First-principles data

compound, space group, functional, result
Nb3RhIr2, P4/mmm, r2SCAN, interband ε2 at 0.5 eV 50; interband ε2 at 0.75 eV 29; interband ε2 at 1 eV 19; interband ε2 at 1.25 eV 11; interband ε2 at 1.5 eV 12; interband ε2 at 2 eV 29
LiIrIn2, Fm-3m, r2SCAN, interband ε2 at 3 eV 11; interband ε2 at 5 eV 6.6
CaPdAl, Pbcm, r2SCAN, interband ε2 at 0.5 eV 63; interband ε2 at 0.75 eV 43; interband ε2 at 1 eV 33; interband ε2 at 1.25 eV 24; interband ε2 at 1.5 eV 20; interband ε2 at 2 eV 13
SrPdAg3, P21/m, r2SCAN, interband ε2 at 3 eV 6.8; interband ε2 at 5 eV 4.2
V2MoCo, P4/mmm, r2SCAN, interband ε2 at 3 eV 26; interband ε2 at 5 eV 10
TiSiS, P4/nmm, r2SCAN, interband ε2 at 0.5 eV 15; interband ε2 at 0.75 eV 6.1; interband ε2 at 1 eV 10; interband ε2 at 1.25 eV 15; interband ε2 at 1.5 eV 15; interband ε2 at 2 eV 20
Sc5Pd6Ga, Immm, r2SCAN, interband ε2 at 3 eV 6.2; interband ε2 at 5 eV 14
Y6PdSe5, C2/m, r2SCAN, interband ε2 at 0.5 eV 46; interband ε2 at 0.75 eV 37; interband ε2 at 1 eV 32; interband ε2 at 1.25 eV 22; interband ε2 at 1.5 eV 16; interband ε2 at 2 eV 6.6